First-principles data

adsorbed Ir2 cluster on the basal plane of monolayer 1T-PtSe₂, most stable structure located, not reacted with the substrate by GGA-PBEsol (remark: the same calculation in r2SCAN+rVV10 missed its lab check; rests on an intact structure that is metastable against reacting with the surface; a cluster reacted with the surface in this method; the flat form isn't level) => cluster binding energy per atom vs. separated adatoms on the surface (positive = bound) 0.73 eV, dissociation energy for loss of one atom as an isolated adatom 1.45 eV, per-atom energy with the bulk metal as zero 3.89 eV, cohesive energy per atom of the adsorbed cluster, including its bonding to the surface, vs. free atoms (positive = bound) 4.49 eV
cluster of 5 Al atoms on Pt(111), most stable structure located, not reacted with the substrate by RPBE (remark: the same calculation in r2SCAN+rVV10 missed its lab check) => cluster binding energy per atom vs. separated adatoms on the surface (positive = bound) -0.12 eV, per-atom energy with the bulk metal as zero -1.15 eV, cohesive energy per atom of the adsorbed cluster, including its bonding to the surface, vs. free atoms (positive = bound) 4.31 eV, fragmentation energy, N → 3 + 2 atoms, both fragments adsorbed -0.28 eV
MgO(100)-supported Sn_5 cluster (bare support), most stable structure located, not reacted with the substrate by rev-vdW-DF2 (remark: the same calculation in r2SCAN+rVV10 missed its lab check) => cluster binding energy per atom vs. separated adatoms on the surface (positive = bound) 1.41 eV, dissociation energy for loss of one atom as an isolated adatom 1.50 eV, fragmentation energy, N → 3 + 2 atoms, both fragments adsorbed 1.91 eV
a 4-atom Ag cluster on 4H-SiC(0001), with one H on each top Si atom, lowest form found, unreacted with the surface by GGA-PBEsol (remark: the same calculation in r2SCAN+rVV10 missed its lab check) => cluster binding energy per atom vs. separated adatoms on the surface (positive = bound) 1.14 eV, dissociation energy for loss of one atom as an isolated adatom 1.75 eV, per-atom energy with the bulk metal as zero 1.54 eV, cohesive energy per atom of the adsorbed cluster, including its bonding to the surface, vs. free atoms (positive = bound) 1.55 eV, fragmentation energy, N → 2 + 2 atoms, both fragments adsorbed 1.06 eV